Simulation summary

compound  space group  case  method  defect formation enthalpy ΔHf [eV]
T2-MgAl2C2  P-3m1, trigonal  neutral V_Al, 30-atom cell, from the pure elements  DFT-PBEsol  4.86
ordered BeIr2Ga0.5Al0.5  R-3m, rhombohedral  neutral V_Ir (next to 1 Al, 4 Be and 3 Ga), 32-atom cell, from the pure elements  DFT-PBEsol  2.00